When an O atom (bonded to 2 Ga and 1 Zn at 1.86 to 1.99 Å) in low-density non-crystalline InGaZnO₄ (mass density 4.75 g/cm³) (non-defective cell, melt-quench realization 7) is calculated with DFT-r2SCAN (remark: such values missed their lab check; a learned potential made the glass), the nuclear quadrupole coupling constant C_Q of ¹⁷O is 4.98 MHz and the asymmetry parameter η of the electric field gradient tensor is 0.39.